First-principles data

According to DFT (PBE), a Vac_Mo (q = 0) center (site 1 of 3) in ordered W0.25Mo0.75Se0.5Te1.5 (P3m1) (supercell of 36 atoms) has a calculated E_gap (HOMO-LUMO) of 0.000 eV.
According to DFT (PBE), a Sn_Sb center (next to 1 Al and 3 Ga) in ordered In0.2Ga0.4Al0.4Sb (R3m) (substituted fraction x = 1/20) has a lattice constant a of 4.446 Å, a c of 54.82 Å, an average nearest-neighbor distance at the 4-coordinate dopant site of 2.670 Å and a change in average atomic volume of -0.119 %.
According to DFT (r2SCAN), the (0001) surface of MgCuO3 (R-3) (4.6 Å film) has a largest local magnetic moment (spin contribution) of 0.533 μB.
At the DFT (PBE) level, ordered SnGe0.5Si0.5CN4 (Pm) shows a ρ_calc of 4.931 g/cm^3, a mean NN distance of 1.647 Å, a lattice constant a of 7.768 Å, a lattice parameter b of 3.024 Å, a c of 7.804 Å and a lattice angle β of the conventional cell of 119.4 °.
At the DFT (PBEsol) level, a (001)-oriented NbS2 surface (P42/mnm) (slab thickness = 4.9 Å) shows a mean NN distance of 2.362 Å, a film thickness t from the outermost nuclear positions of 3.356 Å and a minimum atomic pair distance r_min of 2.286 Å.
At the PBE+D3(BJ) level, a Cl_Se center (site 1 of 3) in SnPtSSe3 (P3m1) (substituted fraction x = 1/12) (remark: doubtful) shows a density of states N(E) averaged over approximately EF ± 0.4 eV of 0.223 states/eV per atom.
At the DFT (r2SCAN) level, ordered Sc0.25Ga0.5Al0.25N (P3m1) shows a lattice constant a of 3.237 Å, a c of 10.47 Å, a ρ_calc of 4.674 g/cm^3, a mean NN distance of 1.947 Å and an average distance from Ga to its 4 nearest neighbors of 1.965 Å.
According to DFT (PBEsol), a (001)-oriented MnGe surface (P213) (slab thickness = 7.1 Å) has a workfunction of 4.27 eV.
At the DFT (PBEsol) level, a Vac_Al (q = 0) center (site 1 of 3) in ordered Ga0.4Al0.6As0.2Sb0.8 (Cm) (30-atom cell, chemical potentials of the pure elements) (remark: doubtful) shows an E_f of 2.09 eV.
At the PBE+D3(BJ) level, a 2D sheet of MoAsI (R3m) (2 monolayers) shows a density of states N(E) averaged over approximately EF ± 0.2 eV of 0.585 states/eV per atom.
At the r2SCAN+D3(BJ) level, ordered NbS0.5Se1.5 (P3m1) shows a lattice constant a of 3.428 Å and a c of 12.47 Å.
At the HSE03 level, a (11-20)-oriented ScInO3 surface (R3c) (slab thickness = 10.8 Å) shows an ionization potential of 7.37 eV.
At the DFT (PBEsol) level, AlVC2 (P63mc) shows a lattice constant a of 3.289 Å and a c of 9.818 Å.
At the DFT (PBE) level, Ta substituting for Zr (site 3 of 4) in HfZrN2 (P3m1) (25% Ta) shows a lattice constant a of 3.142 Å, a c of 21.93 Å, an average nearest-neighbor distance at the 6-coordinate dopant site of 2.239 Å and a change in average atomic volume of -1.642 %.
According to r2SCAN+rVV10, the (11-20) surface of Al4P2AsSb (R3m) (8.0 Å film) has an ionization potential of 5.41 eV.
At the DFT (r2SCAN) level, MnCoF4 (Cmmm) (remark: not the ground state; doubtful: it includes the strain energy of another functional's geometry) shows a formation energy per atom of -2.57 eV per atom.
At the DFT (PBE) level, TaV2Nb3N6 (P-62m) shows a density of states N(E) averaged over approximately EF ± 0.4 eV of 0.151 states/eV per atom.
According to optB88-vdW, a 2D sheet of GaAsP2Se6 (R3) (thickness 1 layer) (remark: doubtful: it includes the strain energy of another functional's geometry) has a formation energy per atom of -0.03 eV per atom.
At the PET-MAD-S 1.6 (machine-learned potential) level, a 2D sheet of HfPt3Se4Te4 (P3m1) (thickness 1 layer) (remark: doubtful: it includes the strain energy of another functional's geometry) shows a formation energy per atom of -0.53 eV per atom.
At the DFT (PBE) level, a (110) film of CoNiAl2 (about 10 Å thick) shows a net magnetic moment μ of 0.06 μB per atom.
According to DFT (r2SCAN), a Cd_Au center in LiAuF6 (R-3) (substituted fraction x = 1/4) has a lattice constant a of 4.974 Å and a c of 13.66 Å.
According to DFT (r2SCAN), a (010)-oriented BeCd4Se2Te3 surface (Cm) (slab thickness = 4.3 Å) has a surface energy per unit area of 0.24 J m-2.
At the PET-OMat-S (machine-learned potential) level, ordered LiLaIn5.5Ga0.5 (Fmm2) shows a formation energy per atom of -0.32 eV per atom.
At the DFT (r2SCAN) level, a C_N center (site 4 of 4) in ordered Ge1.5Si1.5N4 (Imm2) (substituted fraction x = 1/16) shows an energy of substitution of 3.75 eV.